Computed values

r2SCAN meta-GGA run on ruthenium (Ru) [P6_3/mmc, no. 194], P_Ru at the (10-12) CTB (remark: not checked against measurements; the reference site may not be converged) finished: segregation energy (on the tighter site in the fault plane, negative if bound) = -1.543 eV
HSE06 on r²SCAN geometries run on GaN [P63mc], Te on N's site at the I1 stacking fault on (0001), charge +1 (remark: not checked against measurements) finished: segregation energy (on the site nearest the fault plane, negative if bound, from the side of the polar fault on which the guest's energy is lower) = -0.015 eV, segregation energy (on the lowest site near the fault, negative if bound, from the side of the polar fault on which the guest's energy is lower) = -0.058 eV
r2SCAN meta-GGA run on silicon carbide (SiC) [P6_3mc, no. 186], Tl_Si at a single Shockley stacking fault (1SSF) of type (4,2) on (0001), 6H polytype, Zhdanov notation read towards the Si face, charge state -1 (remark: not checked against measurements) finished: segregation energy (on the site nearest the fault plane, negative if bound, from the side of the polar fault on which the guest's energy is lower) = 0.018 eV, segregation energy (on the lowest site near the fault, negative if bound, from the side of the polar fault on which the guest's energy is lower) = -0.044 eV
r2SCAN meta-GGA run on copper (Cu) [Fm-3m, no. 225], Sc_Cu at the (111) intrinsic stacking fault (remark: not checked against measurements) finished: segregation energy (on the site nearest the fault plane, negative if bound) = -0.049 eV